DFT results

Calculations on H2O + Ga(OH)2(OGaF(OH)(H2O))(H2O) = GaF(OH)2(H2O) + Ga(OH)3(H2O) (aqueous, left to right) (undissociated solutes at 1 mol L⁻¹ in pure water, no explicit solvent molecules) with LC-ωPBE-D3(BJ)/SMD//B3LYP-D4 (remark: checked against only a few measurements) yield a Gibbs free energy change for the reaction at 25 °C of 37.8 kJ/mol.
Calculations on the aqueous reaction HCl + Ge(OH)3(OSiH3) → SiH3(OH) + GeCl(OH)3 (undissociated molecules at 1 mol/L in pure water, no explicit solvent) with r²SCAN-D4/SMD//B3LYP-D4 (remark: checked against only a few measurements) yield a Gibbs free energy change for the reaction at 25 °C of -28.1 kJ/mol.
With ωB97M-V/SMD//B3LYP-D4, we obtain for the reaction of Si(NH2)3(N(SiH3)2) with H2O2 in water to form Si(NH2)3(OOH) and SiH3(NHSiH3) (undissociated solutes at 1 mol L⁻¹ in pure water, no explicit solvent molecules) (remark: checked against only a few measurements) a Gibbs free energy change for the reaction at 25 °C of -25.9 kJ/mol and an electronic reaction energy of -9.5 kJ/mol.
Calculations on the reaction H3PO4 + B(OH)2(NHSiH3) → SiH3(NH2) + P(O)(OH)2(OB(OH)2) in water (undissociated solutes at 1 mol L⁻¹ in pure water, no explicit solvent molecules) with LC-ωPBE-D3(BJ)/SMD//B3LYP-D4 (remark: checked against only a few measurements) yield a Gibbs free energy change for the reaction at 25 °C of -6.3 kJ/mol.
With LC-ωPBE-D3(BJ)/SMD//B3LYP-D4, we obtain for the aqueous reaction H2O + [SiH(OH)(BH3)(SiH3)]⁻ → [Si(OH)2(BH3)(SiH3)]⁻ + H2 (undissociated solutes at 1 mol L⁻¹ in pure water, no explicit solvent molecules) (remark: checked against only a few measurements) a Gibbs free energy change for the reaction at 25 °C of -70.8 kJ/mol.
With LC-ωPBE-D3(BJ)/SMD//B3LYP-D4, we obtain for the aqueous reaction with reactants HF and Si(NH2)3(OSiF3) and products SiF4 and Si(OH)(NH2)3 (undissociated solutes at 1 mol L⁻¹ in pure water, no explicit solvent molecules) (remark: checked against only a few measurements; the continuum hydrates HF too weakly) a Gibbs free energy change for the reaction at 25 °C of 2.9 kJ/mol.
Calculations on the aqueous reaction HCl + Sc(OH)2(OScF(OH)(H2O))(H2O) → ScFCl(OH)(H2O) + Sc(OH)3(H2O) (undissociated molecules at 1 mol/L in pure water, no explicit solvent) with ωB97M-V/SMD//B3LYP-D4 (remark: checked against only a few measurements) yield a Gibbs free energy change for the reaction at 25 °C of -28.0 kJ/mol and an electronic reaction energy of -17.7 kJ/mol.
With r²SCAN-D4/SMD//B3LYP-D4, we obtain for the aqueous reaction H2O + [BF2(OH)(OSiH3)]⁻ → [BF2(OH)2]⁻ + SiH3(OH) (undissociated solutes at 1 mol L⁻¹ in pure water, no explicit solvent molecules) (remark: checked against only a few measurements) a Gibbs free energy change for the reaction at 25 °C of 6.3 kJ/mol.
With PBE0-D3(BJ)/SMD//B3LYP-D4, we obtain for the aqueous reaction with reactants Si(CH3)(OSiH3)3 and NH2OH and products Si(CH3)(ONH2)(OSiH3)2 and SiH3(OH) (undissociated solutes at 1 mol L⁻¹ in pure water, no explicit solvent molecules) (remark: checked against only a few measurements) a Gibbs free energy change for the reaction at 25 °C of 19.7 kJ/mol.
With ωB97M-V/C-PCM//B3LYP-D4, we obtain for the reaction HCl + Sn(OH)3(OSn(OH)3) → SnCl(OH)3 + Sn(OH)4 in aqueous solution (undissociated solutes at 1 mol L⁻¹ in pure water, no explicit solvent molecules) (remark: checked against only a few measurements) a Gibbs free energy change for the reaction at 25 °C of -59.3 kJ/mol.
Calculations on the reaction HF + Sn(OH)3(OSn(OH)3) → SnF(OH)3 + Sn(OH)4 in aqueous solution (undissociated solutes at 1 mol L⁻¹ in pure water, no explicit solvent molecules) with DLPNO-CCSD(T)/CBS//B3LYP-D4 plus ωB97M-V/SMD solvation (remark: checked against only a few measurements; the continuum hydrates HF too weakly) yield a Gibbs free energy change for the reaction at 25 °C of -28.8 kJ/mol.
Calculations on the aqueous reaction with reactants NH2OH and Si(NH2)4 and products NH3 and Si(NH2)3(ONH2) (undissociated solutes at 1 mol L⁻¹ in pure water, no explicit solvent molecules) with DLPNO-CCSD(T)/CBS//B3LYP-D4 plus ωB97M-V/SMD solvation (remark: checked against only a few measurements) yield a Gibbs free energy change for the reaction at 25 °C of -38.3 kJ/mol.
With ωB97M-V/SMD//B3LYP-D4, we obtain for the aqueous reaction with reactants Si(OH)(CH3)3 and H2O and products CH4 and Si(OH)2(CH3)2 (undissociated solutes at 1 mol L⁻¹ in pure water, no explicit solvent molecules) (remark: checked against only a few measurements) a Gibbs free energy change for the reaction at 25 °C of -106.1 kJ/mol and an electronic reaction energy of -96.5 kJ/mol.
Calculations on the aqueous reaction with reactants H2O and SiH(GeH3)2(SiH3) and products SiH(OH)(GeH3)2 and SiH4 (undissociated solutes at 1 mol L⁻¹ in pure water, no explicit solvent molecules) with PBE0-D3(BJ)/SMD//B3LYP-D4 (remark: checked against only a few measurements) yield a Gibbs free energy change for the reaction at 25 °C of -42.4 kJ/mol.
Calculations on the formation of P(O)(OH)2(OGe(OH)3) and SiH3(OH) from H3PO4 and Ge(OH)3(OSiH3) in water (undissociated solutes at 1 mol L⁻¹ in pure water, no explicit solvent molecules) with r²SCAN-D4/SMD//B3LYP-D4 (remark: checked against only a few measurements) yield a Gibbs free energy change for the reaction at 25 °C of 6.7 kJ/mol.
Calculations on the aqueous reaction SiF3(N(SiH3)2) + H2SO4 → SiF3(OS(O)2(OH)) + SiH3(NHSiH3) (undissociated solutes at 1 mol L⁻¹ in pure water, no explicit solvent molecules) with DLPNO-CCSD(T)/CBS//B3LYP-D4 plus ωB97M-V/SMD solvation (remark: checked against only a few measurements) yield a Gibbs free energy change for the reaction at 25 °C of 9.1 kJ/mol.
Calculations on the aqueous reaction H3PO4 + [BF(OH)2(OSiH3)]⁻ → [P(O)(OH)2(OBF(OH)2)]⁻ + SiH3(OH) (undissociated solutes at 1 mol L⁻¹ in pure water, no explicit solvent molecules) with LC-ωPBE-D3(BJ)/SMD//B3LYP-D4 (remark: checked against only a few measurements) yield a Gibbs free energy change for the reaction at 25 °C of -33.0 kJ/mol.
With LC-ωPBE-D3(BJ)/SMD//B3LYP-D4, we obtain for the reaction H2O + Si(OH)3(N(SiH3)2) → Si(OH)4 + SiH3(NHSiH3) in aqueous solution (undissociated solutes at 1 mol L⁻¹ in pure water, no explicit solvent molecules) (remark: checked against only a few measurements) a Gibbs free energy change for the reaction at 25 °C of -34.2 kJ/mol.
With DLPNO-CCSD(T)/CBS//B3LYP-D4 plus ωB97M-V/SMD solvation, we obtain for the reaction HF + Si(OH)3(OSi(OSiH3)3) → SiF(OH)3 + Si(OH)(OSiH3)3 in aqueous solution (undissociated solutes at 1 mol L⁻¹ in pure water, no explicit solvent molecules) (remark: checked against only a few measurements; the continuum hydrates HF too weakly) a Gibbs free energy change for the reaction at 25 °C of -31.5 kJ/mol.
With r²SCAN-D4/SMD//B3LYP-D4, we obtain for the aqueous reaction with reactants H2O and SiF3(SiH2OH) and products SiHF3 and SiH2(OH)2 (undissociated solutes at 1 mol L⁻¹ in pure water, no explicit solvent molecules) (remark: checked against only a few measurements) a Gibbs free energy change for the reaction at 25 °C of -123.7 kJ/mol.
Calculations on the aqueous reaction with reactants SiH2F(SiH3) and H2O and products SiH2F(OH) and SiH4 (undissociated solutes at 1 mol L⁻¹ in pure water, no explicit solvent molecules) with LC-ωPBE-D3(BJ)/SMD//B3LYP-D4 (remark: checked against only a few measurements) yield a Gibbs free energy change for the reaction at 25 °C of -107.1 kJ/mol.
With r²SCAN-D4/SMD//B3LYP-D4, we obtain for the aqueous reaction CH3C(O)OOH + H14Si9 (SMILES [SiH2]1[SiH]2[SiH2][SiH]3[SiH2][SiH]1[SiH2][SiH]3[SiH2]2) → CH3COOH + H14OSi9 (SMILES O[Si]12[SiH2][SiH]3[SiH2][SiH]([SiH2][SiH]1[SiH2]3)[SiH2]2) (undissociated solutes at 1 mol L⁻¹ in pure water, no explicit solvent molecules) (remark: checked against only a few measurements) a Gibbs free energy change for the reaction at 25 °C of -385.4 kJ/mol.
With DLPNO-CCSD(T)/CBS//B3LYP-D4 plus ωB97M-V/SMD solvation, we obtain for the aqueous reaction H2O + Si(SiH3)3(OSiH3) → Si(OH)(SiH3)2(OSiH3) + SiH4 (undissociated molecules at 1 mol/L in pure water, no explicit solvent) (remark: checked against only a few measurements) a Gibbs free energy change for the reaction at 25 °C of -93.0 kJ/mol.
Calculations on the aqueous reaction H3PO4 + Zn(OH)(OGa(OH)2(H2O))(H2O)2 → P(O)(OH)2(OGa(OH)2(H2O)) + Zn(OH)2(H2O)2 (undissociated solutes at 1 mol L⁻¹ in pure water, no explicit solvent molecules) with r²SCAN-D4/SMD//B3LYP-D4 (remark: checked against only a few measurements) yield a Gibbs free energy change for the reaction at 25 °C of 33.7 kJ/mol.